Relaxed structures from a DFT study of these cases:
- an N dangling bond (backed by two Si) with added Cl near the interface of Si4O5N2 on Si(001)
- an N dangling bond (backed by two Si) near the interface of Si4O5N2 on Si(001)

They can include metastable forms and reference structures, such as a clean host or a free molecule. Learned potentials proposed many of the starting structures, and made any amorphous part.

A periodic cell (ClH5N22O54Si154), relaxed in r2SCAN:
236
Lattice="11.5491 0 0 0 11.5491 0 -0.5436 -0.5228 28.8671" pbc="T T T"
O 10.904 7.308 0.18
O 0.394 11.344 0.304
O 3.305 11.32 0.327
Si 10.299 11.407 0.504
Si 2.212 3.545 0.649
Si 9.3 3.843 0.601
O 5.149 6.019 0.595
Si 4.948 11.248 0.631
Si 4.569 7.529 0.653
Si 5.224 3.279 0.838
Si 9.457 7.446 1.017
Si 2.271 7.581 1.024
Si 1.846 11.345 1.122
Si 9.557 1.78 1.819
O 5.56 8.072 1.829
Si 5.471 5.237 2.045
Si 1.788 5.514 2.018
Si 9.543 9.578 1.97
Si 5.492 1.451 2.142
Si 1.835 1.822 2.231
Si 9.362 5.519 2.25
Si 5.531 9.659 2.289
Si 1.814 9.418 2.382
Si 7.583 1.716 3.273
Si 11.352 1.856 3.413
Si 7.378 5.611 3.434
Si 11.399 5.555 3.428
Si 7.609 9.653 3.398
Si 3.642 5.556 3.505
Si 11.334 9.452 3.517
Si 3.696 1.723 3.629
Si 3.685 9.562 3.741
Si 7.49 3.648 4.74
Si 7.49 7.614 4.716
Si 7.578 -0.067 4.828
Si 11.351 7.495 4.813
Si 11.36 11.446 4.784
Si 3.694 3.683 4.916
Si 11.373 3.701 4.86
Si 3.692 7.509 4.875
Si 3.638 11.446 5.05
Si 9.403 7.533 6.139
Si 9.476 -0.106 6.195
Si 1.74 3.682 6.237
Si 5.637 3.672 6.219
Si 9.41 3.701 6.164
Si 1.73 7.534 6.188
Si 5.631 7.558 6.19
Si 5.651 11.428 6.224
Si 1.664 -0.114 6.253
Si 9.414 5.63 7.541
Si 1.703 9.476 7.534
Si 9.441 9.479 7.51
Si 1.718 1.782 7.612
Si 5.619 1.768 7.596
Si 9.45 1.794 7.572
Si 1.739 5.628 7.578
Si 5.642 5.627 7.554
Si 5.609 9.484 7.554
Si 3.672 1.757 8.922
Si 7.531 1.762 8.943
Si 3.691 5.636 8.916
Si 7.528 5.633 8.948
Si 11.349 5.634 8.925
Si 3.641 9.5 8.871
Si 7.533 9.493 8.906
Si 11.353 9.489 8.903
Si 11.359 1.783 8.959
Si -0.18 -0.158 10.311
Si 3.652 -0.163 10.284
Si 7.519 -0.157 10.317
Si -0.181 3.7 10.294
Si 3.678 3.682 10.26
Si 7.516 3.685 10.275
Si -0.179 7.591 10.27
Si 3.654 7.601 10.252
Si 7.527 7.588 10.275
Si 1.765 3.665 11.636
Si 5.592 3.692 11.627
Si 9.431 3.651 11.617
Si 9.457 7.613 11.625
Si 5.579 7.67 11.602
Si 1.756 -0.165 11.687
Si 5.56 -0.154 11.658
Si 9.45 -0.15 11.68
Si 1.741 7.567 11.652
Si 9.474 5.622 12.839
Si 5.534 5.707 12.838
Si 5.558 1.763 13.012
Si 1.75 5.596 12.959
Si 1.738 1.762 13.059
Si 9.436 1.766 13.053
Si 1.796 9.469 13.079
Si 5.609 9.531 13.107
Si 9.442 9.5 13.072
Si 7.508 5.785 14.038
Si -0.221 5.448 14.244
Si 3.693 5.689 14.298
Si -0.193 1.715 14.44
Si 7.474 1.733 14.379
Si 3.67 1.815 14.431
Si -0.161 9.427 14.398
Si 3.708 9.466 14.524
Si 7.549 9.635 14.511
Si 7.321 3.869 15.281
Si -0.133 7.371 15.527
Si 7.517 7.56 15.586
Si 3.614 3.82 15.723
Si -0.196 -0.231 15.811
Si 3.729 -0.096 15.815
Si -0.273 3.623 15.828
Si 3.728 7.482 15.873
Si 7.616 -0.006 16.055
Si 9.059 3.874 16.744
Si 5.616 4.454 16.797
Si 9.474 7.1 16.768
Si 1.677 6.888 16.928
Si 1.739 0.171 17.021
H 1.718 1.668 17.026
Si 1.706 4.373 17.035
Si 5.774 6.806 16.952
Si 5.576 -0.039 17.308
N 9.269 5.445 17.407
Si 9.673 -0.024 17.484
O 8.297 2.771 17.773
O 1.359 7.856 18.227
O 5.362 10.114 18.212
O 6.033 3.958 18.343
N 5.646 1.348 18.421
N 9.751 7.653 18.408
O 10.232 1.136 18.537
O 2.022 3.656 18.484
O 6.277 6.978 18.512
O 9.459 10.254 18.473
Si 6.895 2.603 18.6
Si 9.683 6.026 18.94
Si 1.835 -0.049 19.359
O 11.116 5.476 19.445
Si 9.374 8.95 19.427
N 3.552 -0.101 19.609
O 3.406 8.673 19.557
Si 4.422 9.944 19.552
Si 1.797 8.387 19.686
Si 4.534 1.323 19.783
N 1.041 1.494 19.944
Si 7.128 7.066 19.892
Si 10.863 1.336 20.041
Si 1.934 3.04 19.985
N 7.789 8.668 20.022
O 7.401 2.316 20.101
N 8.481 5.932 20.128
N 1.178 10 20.063
N 3.486 2.531 20.556
O 1.345 7.122 20.68
O 7.553 -0.304 20.81
Si 0.448 5.712 20.793
O 10.361 9.036 20.769
O 5.401 9.706 20.818
O 10.596 0.004 20.909
O 10.143 2.507 20.913
O 1.339 4.327 20.852
H 6.138 6.835 20.945
Si 7.005 9.746 21.078
Si 7.037 1.184 21.228
Si -0.112 10.207 21.189
N 5.359 1.152 21.333
Si 9.019 5.648 21.731
N 10.766 5.854 22.036
H 2.874 0.557 22.087
Si 3.879 1.624 22.067
O 8.613 4.165 22.226
Si 9.232 2.676 22.271
O 7.971 1.66 22.454
O 8.118 6.706 22.566
O 7.309 9.273 22.613
O 0.519 10.401 22.685
Si 7.234 7.817 23.325
O 5.647 7.422 23.376
O 3.991 2.037 23.642
O 10.11 2.448 23.593
Si 10.973 6.148 23.722
Cl 1.356 3.904 23.756
O 10.863 7.726 24.096
Si 0.992 10.93 24.175
H 7.083 4.379 24.339
O 3.229 8.097 24.342
O 2.502 -0.029 24.375
N 0.909 5.477 24.361
O 9.661 5.528 24.464
O 0.042 0.591 24.656
Si 4.708 7.508 24.692
Si 3.586 1.065 24.92
N 7.845 7.747 24.927
Si 10.453 1.689 24.968
N 0.878 9.518 25.137
N 7.118 4.953 25.17
Si 8.394 6.083 25.323
O 4.9 0.276 25.447
O 4.603 6.022 25.375
Si 10.918 8.763 25.358
O 9.786 9.91 25.424
Si 2.205 8.543 25.54
O 9.186 0.914 25.614
N 5.38 8.61 25.83
O 10.906 2.811 26.029
Si 7.06 8.825 26.042
N 7.266 10.546 26.027
O 3.033 2 26.122
Si 1.373 5.588 26.053
Si 5.741 5.144 26.168
O 1.794 7.129 26.227
Si 8.894 11.005 26.246
O 2.515 4.544 26.508
O 2.973 9.415 26.648
Si 5.932 -0.083 26.665
O 10.875 7.93 26.739
N 5.117 3.672 26.805
Si 3.422 3.303 27.038
N 8.875 6.152 26.951
N 0.012 5.271 27.051
Si 4.457 9.103 27.179
O 6.498 1.292 27.313
Si -0.395 3.629 27.388
O 6.295 6.037 27.419
Si 10.455 6.526 27.446
O 7.459 8.379 27.559
O 9.225 10.991 27.838
Si 6.104 2.753 27.933
N 5.11 10.532 27.895
Si 7.627 6.793 27.955
O 0.76 2.828 28.174
O 4.35 7.882 28.215
O 7.475 3.438 28.45
O 9.949 3.639 28.433
H 1.206 7.314 28.538
N 3.216 2.968 28.746

A periodic cell (ClH5N22O54Si154), relaxed in r2SCAN:
236
Lattice="11.5491 0 0 0 11.5491 0 -0.5436 -0.5228 28.8671" pbc="T T T"
O 10.907 7.331 0.159
O 3.307 11.334 0.337
O 0.396 11.355 0.304
Si 10.302 11.427 0.504
Si 9.296 3.849 0.575
O 5.136 6.029 0.592
Si 4.95 11.264 0.639
Si 2.195 3.558 0.659
Si 4.567 7.543 0.655
Si 5.195 3.282 0.834
Si 9.466 7.465 1.015
Si 2.269 7.592 1.022
Si 1.846 11.357 1.127
Si 9.557 1.795 1.815
O 5.552 8.074 1.841
Si 5.466 5.24 2.035
Si 1.792 5.527 2.024
Si 9.548 9.592 1.969
Si 5.486 1.462 2.149
Si 1.832 1.831 2.238
Si 9.382 5.524 2.228
Si 5.532 9.665 2.292
Si 1.814 9.427 2.383
Si 7.583 1.722 3.27
Si 11.348 1.861 3.415
Si 7.388 5.607 3.412
Si 11.403 5.56 3.43
Si 7.612 9.655 3.396
Si 3.646 5.561 3.507
Si 11.335 9.458 3.518
Si 3.692 1.726 3.636
Si 3.685 9.566 3.742
Si 7.492 3.653 4.734
Si 7.494 7.609 4.704
Si 7.577 -0.065 4.823
Si 11.351 7.499 4.813
Si 11.357 11.45 4.785
Si 3.693 3.688 4.917
Si 11.373 3.704 4.861
Si 3.692 7.513 4.875
Si 3.635 11.448 5.053
Si 9.402 7.53 6.135
Si 9.472 -0.107 6.194
Si 1.739 3.682 6.237
Si 5.638 3.672 6.214
Si 9.408 3.7 6.163
Si 1.729 7.533 6.187
Si 5.635 7.554 6.183
Si 5.651 11.426 6.222
Si 1.661 11.435 6.255
Si 9.412 5.628 7.539
Si 1.701 9.473 7.534
Si 5.61 9.48 7.549
Si 9.438 9.476 7.507
Si 1.716 1.78 7.612
Si 5.618 1.766 7.592
Si 9.448 1.792 7.569
Si 1.737 5.627 7.577
Si 5.641 5.625 7.55
Si 3.672 1.751 8.919
Si 7.529 1.756 8.94
Si 3.69 5.63 8.913
Si 7.526 5.627 8.945
Si 11.346 5.629 8.924
Si 3.641 9.493 8.867
Si 7.532 9.487 8.904
Si 11.349 9.482 8.901
Si 11.357 1.778 8.957
Si 3.652 7.594 10.249
Si -0.184 -0.165 10.308
Si 3.65 -0.171 10.28
Si 7.516 -0.164 10.314
Si -0.184 3.693 10.293
Si 3.676 3.675 10.257
Si 7.514 3.678 10.271
Si -0.183 7.584 10.269
Si 7.525 7.58 10.272
Si 9.427 3.639 11.614
Si 1.762 3.654 11.632
Si 5.59 3.681 11.623
Si 1.738 7.556 11.649
Si 9.453 7.602 11.623
Si 5.577 7.658 11.6
Si 1.754 -0.176 11.682
Si 5.558 -0.166 11.655
Si 9.446 -0.16 11.678
Si 9.468 5.61 12.836
Si 5.532 5.694 12.835
Si 5.555 1.752 13.008
Si 1.745 5.584 12.956
Si 1.735 1.75 13.055
Si 9.432 1.754 13.051
Si 1.793 9.456 13.075
Si 5.607 9.518 13.102
Si 9.437 9.488 13.069
Si 7.504 5.77 14.039
Si -0.227 5.43 14.24
Si 3.69 5.672 14.292
Si -0.197 1.7 14.436
Si 7.469 1.719 14.377
Si 3.667 1.801 14.426
Si -0.165 9.409 14.392
Si 3.705 9.451 14.518
Si 7.544 9.619 14.509
Si 7.315 3.853 15.281
Si -0.141 7.352 15.521
Si 7.513 7.544 15.587
Si 3.607 3.804 15.72
Si -0.199 -0.249 15.803
Si 3.729 -0.112 15.808
Si -0.28 3.606 15.827
Si 3.724 7.465 15.864
Si 7.609 -0.023 16.052
Si 9.05 3.853 16.747
Si 5.608 4.438 16.794
Si 9.469 7.078 16.77
Si 5.766 6.792 16.948
Si 1.673 6.867 16.913
Si 1.737 0.145 17.012
H 1.716 1.642 17.028
Si 1.699 4.353 17.035
Si 5.57 -0.057 17.309
N 9.259 5.424 17.41
Si 9.665 -0.05 17.472
O 8.286 2.753 17.777
O 1.358 7.847 18.203
O 5.353 10.093 18.206
O 6.02 3.94 18.341
N 5.64 1.326 18.428
N 9.746 7.63 18.409
O 10.219 1.109 18.527
O 2.011 3.64 18.487
O 6.26 6.968 18.511
O 9.457 10.228 18.462
Si 6.884 2.588 18.605
Si 9.671 6.005 18.945
Si 1.83 -0.085 19.346
Si 9.37 8.93 19.422
O 11.095 5.445 19.458
Si 4.415 9.919 19.548
N 3.546 -0.126 19.61
O 3.402 8.646 19.554
Si 1.791 8.354 19.67
Si 4.525 1.3 19.789
N 1.029 1.45 19.924
Si 7.114 7.061 19.889
Si 10.852 1.303 20.029
Si 1.906 2.995 19.977
N 7.782 8.661 20.015
N 1.17 9.967 20.048
O 7.383 2.316 20.111
N 8.46 5.923 20.129
N 3.465 2.505 20.552
O 1.339 7.077 20.644
O 7.542 -0.307 20.81
Si 0.434 5.672 20.809
O 10.356 9.012 20.764
O 5.396 9.69 20.813
O 10.591 -0.024 20.908
O 10.131 2.482 20.888
O 1.258 4.234 20.86
H 6.124 6.839 20.945
Si 7 9.739 21.072
Si 7.029 1.18 21.238
Si -0.113 10.178 21.18
N 5.348 1.145 21.345
Si 9.001 5.642 21.73
N 10.743 5.864 22.035
H 2.869 0.529 22.091
Si 3.859 1.61 22.068
O 8.621 4.152 22.226
Si 9.244 2.664 22.258
O 7.982 1.651 22.457
O 8.093 6.685 22.58
O 7.309 9.267 22.606
O 0.538 10.369 22.668
Cl 2.165 5.435 23.312
Si 7.223 7.818 23.329
O 5.633 7.436 23.387
O 3.955 2.043 23.639
O 10.166 2.448 23.558
Si 10.923 6.194 23.717
O 10.761 7.792 24.016
Si 1.009 10.898 24.157
O 2.513 -0.058 24.379
H 7.061 4.391 24.355
N 0.8 5.454 24.398
O 3.238 8.155 24.369
O 9.655 5.551 24.5
O 0.051 0.559 24.621
Si 4.705 7.54 24.711
Si 3.578 1.058 24.916
Si 10.489 1.68 24.935
N 7.829 7.763 24.934
N 0.873 9.491 25.127
N 7.1 4.968 25.184
Si 8.371 6.102 25.337
Si 10.894 8.769 25.318
O 4.907 0.291 25.441
O 4.599 6.06 25.406
O 9.783 9.93 25.435
O 9.21 0.939 25.603
Si 2.202 8.539 25.575
N 5.378 8.646 25.842
O 11.002 2.794 25.977
Si 1.349 5.581 26.05
Si 7.059 8.852 26.05
N 7.272 10.573 26.032
O 3.022 1.984 26.124
Si 5.726 5.165 26.187
Si 8.9 11.036 26.246
O 1.861 7.098 26.251
O 2.48 4.508 26.46
Si 5.933 -0.06 26.665
O 10.884 7.897 26.675
O 2.954 9.425 26.685
N 5.095 3.688 26.807
Si 3.403 3.299 27.029
N -0.018 5.264 27.025
N 8.852 6.167 26.962
Si 4.452 9.13 27.191
O 6.501 1.318 27.307
Si -0.403 3.612 27.351
O 6.285 6.052 27.44
Si 10.439 6.527 27.428
O 7.457 8.401 27.567
O 9.229 11.026 27.838
Si 6.078 2.767 27.938
N 5.107 10.562 27.9
Si 7.615 6.815 27.969
O 0.721 2.841 28.203
O 4.368 7.909 28.23
O 9.879 3.587 28.318
O 7.424 3.47 28.494
H 1.198 7.315 28.538
N 3.189 2.977 28.739

A periodic cell (ClH5N22O54Si154), relaxed in HSE06:
236
Lattice="11.5491 0 0 0 11.5491 0 -0.5436 -0.5228 28.8671" pbc="T T T"
O 10.913 7.321 0.157
O 0.396 11.358 0.333
O 3.307 11.33 0.358
Si 10.304 11.426 0.529
Si 9.303 3.838 0.58
O 5.142 6.038 0.616
Si 4.947 11.262 0.649
Si 2.201 3.566 0.671
Si 4.572 7.549 0.682
Si 5.186 3.292 0.841
Si 9.477 7.462 1.012
Si 2.275 7.59 1.052
Si 1.848 11.358 1.145
Si 9.567 1.794 1.836
O 5.557 8.081 1.863
Si 1.804 5.525 2.05
Si 9.559 9.587 1.983
Si 5.468 5.245 2.053
Si 5.486 1.468 2.152
Si 1.843 1.835 2.25
Si 9.392 5.522 2.229
Si 5.536 9.67 2.308
Si 1.818 9.429 2.402
Si 7.587 1.723 3.277
Si 11.359 1.864 3.429
Si 7.399 5.605 3.421
Si 11.408 5.559 3.442
Si 7.62 9.655 3.405
Si 3.654 5.564 3.527
Si 11.34 9.458 3.534
Si 3.701 1.729 3.647
Si 3.691 9.57 3.757
Si 7.5 3.652 4.742
Si 7.502 7.609 4.711
Si 7.585 -0.063 4.83
Si 11.358 7.498 4.824
Si 11.366 11.452 4.795
Si 3.703 3.689 4.931
Si 11.38 3.706 4.874
Si 3.7 7.517 4.888
Si 3.643 11.452 5.066
Si 9.408 7.53 6.143
Si 9.48 -0.104 6.2
Si 1.748 3.684 6.247
Si 5.649 3.673 6.224
Si 9.415 3.7 6.171
Si 1.736 7.534 6.196
Si 5.645 7.555 6.191
Si 5.661 11.427 6.229
Si 1.668 -0.112 6.263
Si 9.42 5.628 7.545
Si 1.709 9.475 7.539
Si 9.447 9.478 7.511
Si 1.724 1.782 7.619
Si 5.629 1.766 7.599
Si 9.456 1.793 7.576
Si 1.746 5.629 7.585
Si 5.651 5.627 7.557
Si 5.62 9.482 7.555
Si 3.681 1.752 8.922
Si 7.539 1.756 8.946
Si 3.7 5.633 8.918
Si 11.354 5.631 8.928
Si 3.65 9.495 8.87
Si 7.542 9.489 8.908
Si 11.357 9.485 8.904
Si 11.365 1.779 8.963
Si 7.535 5.629 8.951
Si -0.175 -0.164 10.311
Si 3.66 -0.17 10.283
Si 7.527 -0.163 10.318
Si -0.174 3.696 10.294
Si 3.686 3.676 10.258
Si 7.524 3.679 10.272
Si -0.174 7.587 10.27
Si 3.661 7.597 10.251
Si 7.534 7.583 10.275
Si 9.437 3.642 11.613
Si 1.772 3.657 11.632
Si 5.6 3.68 11.621
Si 1.747 7.559 11.648
Si 9.463 7.606 11.623
Si 5.586 7.662 11.599
Si 1.763 -0.174 11.684
Si 5.568 -0.165 11.656
Si 9.456 -0.159 11.68
Si 9.48 5.613 12.832
Si 5.541 5.694 12.827
Si 5.566 1.754 13.006
Si 9.442 1.758 13.049
Si 1.756 5.587 12.953
Si 1.745 1.753 13.052
Si 1.801 9.458 13.075
Si 5.617 9.518 13.103
Si 9.446 9.49 13.07
Si 7.513 5.772 14.027
Si -0.215 5.435 14.236
Si 3.702 5.672 14.284
Si -0.187 1.706 14.431
Si 7.48 1.72 14.373
Si 3.677 1.803 14.421
Si -0.156 9.412 14.393
Si 3.714 9.449 14.515
Si 7.554 9.621 14.509
Si 7.328 3.858 15.271
Si -0.13 7.353 15.521
Si 7.526 7.538 15.576
Si 3.618 3.806 15.71
Si -0.192 -0.241 15.796
Si 3.734 -0.11 15.801
Si -0.271 3.613 15.819
Si 3.741 7.459 15.854
Si 7.614 -0.019 16.048
Si 9.058 3.858 16.742
Si 5.619 4.44 16.779
Si 9.477 7.07 16.765
Si 5.783 6.79 16.942
Si 1.692 6.862 16.903
Si 1.745 0.164 17.001
H 1.724 1.662 16.997
Si 1.711 4.353 17.023
Si 5.57 -0.05 17.305
N 9.273 5.423 17.414
Si 9.672 -0.044 17.466
O 8.285 2.75 17.757
O 1.394 7.832 18.2
O 5.355 10.105 18.202
O 6.025 3.936 18.322
N 5.639 1.333 18.418
N 9.741 7.634 18.398
O 9.463 10.228 18.443
O 10.222 1.106 18.529
O 2.016 3.646 18.477
O 6.282 6.971 18.5
Si 6.887 2.587 18.589
Si 9.677 6.015 18.947
Si 1.839 -0.075 19.335
Si 9.378 8.938 19.411
O 11.098 5.465 19.467
Si 4.423 9.932 19.545
N 3.553 -0.116 19.6
O 3.418 8.656 19.558
Si 1.81 8.356 19.663
Si 4.529 1.309 19.78
N 1.037 1.457 19.911
Si 7.128 7.074 19.882
Si 10.863 1.3 20.027
Si 1.912 3.004 19.966
N 7.793 8.674 20.012
N 1.187 9.97 20.032
O 7.391 2.31 20.092
N 8.47 5.94 20.134
N 3.467 2.507 20.546
O 1.352 7.087 20.643
O 10.374 9.018 20.741
O 7.548 -0.302 20.828
O 1.267 4.247 20.846
Si 0.443 5.686 20.811
O 5.407 9.704 20.806
O 10.615 -0.028 20.902
O 10.142 2.465 20.901
H 6.133 6.856 20.935
Si 7.007 9.744 21.073
Si 7.032 1.189 21.228
Si -0.092 10.175 21.167
N 5.353 1.159 21.329
Si 9.012 5.653 21.732
N 10.752 5.883 22.038
H 2.883 0.521 22.079
Si 3.863 1.609 22.058
O 8.649 4.157 22.216
Si 9.25 2.663 22.262
O 7.972 1.671 22.448
O 8.089 6.679 22.586
O 7.306 9.258 22.602
O 0.556 10.358 22.658
Cl 2.146 5.419 23.309
Si 7.217 7.814 23.329
O 5.629 7.439 23.393
O 3.963 2.033 23.63
O 10.148 2.434 23.574
Si 10.925 6.205 23.721
O 10.756 7.798 24.031
Si 1.012 10.89 24.149
O 2.508 -0.048 24.373
H 7.068 4.389 24.365
N 0.81 5.475 24.392
O 3.24 8.139 24.382
O 9.655 5.561 24.497
O 0.04 0.539 24.606
Si 4.71 7.535 24.722
Si 3.583 1.057 24.911
Si 10.489 1.662 24.944
N 7.819 7.763 24.935
N 0.88 9.486 25.125
N 7.108 4.967 25.191
Si 8.373 6.109 25.334
Si 10.901 8.767 25.333
O 4.902 0.278 25.442
O 4.615 6.056 25.412
O 9.783 9.916 25.476
O 9.22 0.923 25.627
Si 2.203 8.527 25.583
N 5.376 8.642 25.856
O 11.02 2.767 25.987
Si 1.347 5.576 26.048
O 3.042 1.989 26.118
Si 7.055 8.85 26.057
N 7.27 10.57 26.051
Si 5.738 5.164 26.196
O 1.861 7.089 26.262
Si 8.9 11.027 26.276
O 2.477 4.501 26.453
Si 5.922 -0.067 26.672
O 10.906 7.886 26.682
O 2.953 9.41 26.694
N 5.1 3.693 26.819
Si 3.408 3.302 27.029
N -0.02 5.251 27.02
N 8.86 6.176 26.957
Si 4.449 9.123 27.206
O 6.475 1.315 27.313
Si -0.404 3.601 27.354
O 6.299 6.045 27.45
Si 10.446 6.52 27.428
O 7.458 8.396 27.569
Si 6.071 2.763 27.949
N 5.099 10.557 27.909
O 9.224 11.023 27.867
Si 7.627 6.815 27.967
O 0.712 2.851 28.231
O 9.867 3.572 28.305
O 4.366 7.915 28.258
O 7.419 3.442 28.521
H 1.208 7.296 28.563
N 3.188 2.987 28.74
